Calculated properties

Q: What does harmonic transition-state theory on RPBE//rev-vdW-DF2 give for the reaction Ti(N(CH3)2)3(Cp)* → Ti(cyclo[CCHCHCHCH])(N(CH3)2)3* + H* on Al-terminated γ-TiAl(110) (remark: may include the slab's own magnetism)?
A: The log10 of the backward rate constant in s⁻¹ (300 °C, per site at unit coverages) is -2.1 and the log10 of the reaction probability per collision from the gas (300 °C) is -26.9.

Q: What does harmonic transition-state theory on optB88-vdW//rev-vdW-DF2 give for the reaction CH3C(CH)CHC(C)CH2* + O* → CH3C(C)CHC(C)CH2* + OH* on Ru(10-15) (remark: the same calculation in rev-vdW-DF2 missed its lab check on barriers; a much lower path may exist)?
A: The log10 of the forward rate constant in s⁻¹ (200 °C, per site at unit coverages) is -6.5, the log10 of the forward rate constant in s⁻¹ (300 °C, per site at unit coverages) is -3.1, the log10 of the forward rate constant in s⁻¹ (400 °C, per site at unit coverages) is -0.7 and the log10 of the backward rate constant in s⁻¹ (300 °C, per site at unit coverages) is -7.9.

Task: estimate the LAK on r²SCAN geometries result for an O atom (bonded to 1 In and 2 Ga; 3.49 Å from the defect) at an O vacancy holding two H (charge +2; as one H on metal and a hydroxyl; the missing O was bonded to 2 In and 2 Ga; nearest metals Ga at 1.8 Å, Ga at 2.2 Å, In at 2.4 Å, In at 2.5 Å and Zn at 3.5 Å) in amorphous indium gallium zinc oxide with an atomic ratio of In:Ga:Zn = 4:2:3 (remark: such values missed their lab check; a learned potential made the glass).
Answer: quadrupole coupling C_Q of ¹⁷O 5.31 MHz

Q: What does optB88-vdW//rev-vdW-DF2 give for the rhodium (111) surface with adsorbed CH2CHCHCH2 (supercell area of 1.01 nm²) (remark: at best metastable in rev-vdW-DF2; a forced packing, past saturation)?
A: The mean adsorption energy per adsorbate (negative if bound) (5.0 per nm²) is -0.77 eV.

Task: estimate the r²SCAN+rVV10 result for tricarbonyl(trimethylenemethane)ruthenium adsorbed on a full inhibitor layer of butylamine (bound by BuNH2 → C4H10N* + ½ H2; 6.1 per nm²) on clean (111) facet of Cu (surface cell area 1.48 nm²).
Answer: shortest distance from the molecule's O to an inhibitor's H 2.73 Å, height of the precursor's Ru above the undisturbed layer's top heavy atom 4.0 Å and net Bader charge of the adsorbed molecule -0.01 e

Q: What does r²SCAN-D4/SMD//B3LYP-D4 give for the reaction of CH3C(O)OOH with Si(SiH3)4 in water to give CH3COOH and Si(SiH3)3(OSiH3) (1 M undissociated species in pure water, implicit solvent only) (remark: checked against only a few measurements)?
A: The Gibbs energy of reaction at 25 °C is -445.5 kJ/mol.

Q: What does PBEsol ΔSCF on r²SCAN+rVV10 geometries give for a surface Al atom (bonded to 5 O; 1.9 Å below the adsorbate-free surface's top heavy atom) beside intact adsorbed CF2 on amorphous Al2O3 with 7.2 OH per nm² (coverage 0.90 per nm²) (remark: its lab check passed, but had no case like this; one small patch, and a learned potential made the glass; the surface is metastable, as it has a lower form; its calibration, in a metal, may not carry over; at best metastable, as a reacted form is lower; a bond of the surface opens)?
A: The core-level Al 2p3/2 binding energy (from the vacuum level of the adsorbate-free surface, calibrated to one measured line) is 79.44 eV.

Task: estimate the transition-state theory with Eckart tunneling on PBE0-D3(BJ)//ωB97X-D3(BJ) result for the gas-phase reaction MoF6 + Si(NH2)(OSiH3)3 → Mo(NHSi(OSiH3)3)F5 + HF (second reactant: a molecular model of an amino group on oxide; surface modeled: silicon oxynitride) (remark: not checked against measurements).
Answer: log10 of the rate constant in cm³ molecule⁻¹ s⁻¹ (100 °C, high-pressure limit) -25.9, log10 of the rate constant in cm³ molecule⁻¹ s⁻¹ (200 °C, high-pressure limit) -23.9, log10 of the rate constant in cm³ molecule⁻¹ s⁻¹ (300 °C, high-pressure limit) -22.7 and log10 of the rate constant in cm³ molecule⁻¹ s⁻¹ (400 °C, high-pressure limit) -21.8

Q: What does r²SCAN+rVV10 give for a free-standing wurtzite (P6_3mc) AlN(11-20) slab with 5 cation layers (clean slab) (remark: this method missed its lab check)?
A: The change from the bulk in the spacing between cation layers 1 and 2 (counted from the surface, mean of both faces) is -14.6 % and the change from the bulk in the spacing between cation layers 2 and 3 (counted from the surface, mean of both faces) is 2.9 %.

Task: estimate the rev-vdW-DF2 result for the reaction AlCl2* → AlCl* + Cl* on Al/Rh-terminated RhAl(110).
Answer: Al-Cl distance in the transition state (breaking bond) 2.70 Å, magnitude of the transition state's imaginary frequency (rigid slab) 88 cm-1, net Bader charge on the adsorbate in the transition state 0.28 e and zero-point correction to the forward barrier -0.01 eV

Q: What does r²SCAN-D4/SMD//B3LYP-D4 with 12 explicit outer waters give for the reaction [Pd(NH2OH)(H2O)3]²⁺ + NH2OH ⇌ [Pd(NH2OH)2(H2O)2]²⁺ + H2O in aqueous solution (ligand, in any protonation state: hydroxylamine) (remark: the same calculation in ωB97M-V/SMD missed its lab check; the method's mean absolute error on like measurements is 1.9 log units; a structure keeps a stray imaginary mode)?
A: The log10 of the binding constant at 25 °C is 11.0.

Q: What does r²SCAN-D4/SMD//B3LYP-D4 give for the aqueous oxidation of the Ge-H bond of Ge(GeH3)3-H (a cluster model of germanium) by peracetic acid (3 further explicit waters, etchant at 1 mol/L, one-step oxidation) (remark: this method missed its lab check; the change with temperature is unreliable; B3LYP-D4 and ωB97M-V disagree, so the saddle may be misplaced; ωB97M-V's barriers for Ge and SiGe are far above those from measured etch rates)?
A: The log10 of the Eyring rate per bond in s⁻¹ (80 °C, 1 mol/L of etchant) is 2.9.

Q: What does RPBE//rev-vdW-DF2 give for the step ScI3(ad) + Al(ad) → ScI2(ad) + AlI(ad) on the Al/Sc termination of Al3Sc(111)?
A: The activation barrier from the separately adsorbed reactants is 0.64 eV.

Task: estimate the r²SCAN+rVV10 result for SiH2(NHtBu)2 adsorbed on Si(100)-(2×1), with one F on each dimer atom (undissociated, 0.42 molecules/nm²).
Answer: deformation energy of the surface 0.06 eV, deformation energy of the adsorbate 0.11 eV, interaction energy of the deformed adsorbate and surface -0.80 eV and nonlocal dispersion term of the adsorption energy -0.40 eV

Q: What does PBEsol on r²SCAN geometries give for the intrinsic stacking fault on (111) in BN [F-43m] (with 2×10²⁰ free electrons per cm³) (remark: not checked against measurements)?
A: The fault energy is 187 mJ/m².

Task: estimate the rev-vdW-DF2 result for solid Zr(C6H7N2)2(NMe2)2 (C6H7N2 has SMILES CN=c1cccc[n-]1) (molecular crystal, space group Fdd2, 2 formula units per primitive cell, hypothetical packing copied from the Ti analogue) (remark: this method missed its lab check on differences between like compounds; this functional's sublimation energies depend on the pseudopotentials).
Answer: static sublimation energy (no vibrations) 129.1 kJ/mol, sublimation enthalpy at 298 K (estimated as the static energy minus 2RT) 124.1 kJ/mol, energy to separate the crystal into unrelaxed molecules 132.5 kJ/mol and energy change of a free molecule on relaxing from its shape in the crystal -3.4 kJ/mol